First-principles data

wurtzite GaN, As-Mn pair (AsN–MnGa), net charge 0, S = 2 spin state, roughly trigonal (C_3v)
functional: PBEsol on HSE06 geometries
sum of As atomic spin populations: -0.09 electrons
sum of Ga atomic spin populations: 0.14 electrons
sum of Mn atomic spin populations: 3.58 electrons
sum of N atomic spin populations: 0.37 electrons

zinc-blende GaAs, As-vacancy pair (AsGa–VGa), charge state 0, total spin 1/2, approximate point group C1
functional: HSE06 hybrid DFT
remark: probably depends on the cell's size
sum of As atomic spin populations: 0.87 electrons
sum of Ga atomic spin populations: 0.13 electrons

diamond cubic Si (space group Fd-3m), As-Se pair (AsSi–SeSi), q = 0, S = 1/2, approximately C_3v symmetry
functional: HSE06 hybrid DFT
remark: probably depends on the cell's size
sum of As atomic spin populations: 0.01 electrons
sum of Se atomic spin populations: 0.02 electrons
sum of Si atomic spin populations: 0.97 electrons

tetragonal GeO$_2$, As-Si pair (AsGe–SiGe), charge state 0, total spin 1/2, approximate point group C2v
functional: HSE06 hybrid DFT
remark: this charge is never the stable one
sum of As atomic spin populations: 0.28 electrons
sum of Ge atomic spin populations: 0.07 electrons
sum of O atomic spin populations: 0.64 electrons
sum of Si atomic spin populations: 0.01 electrons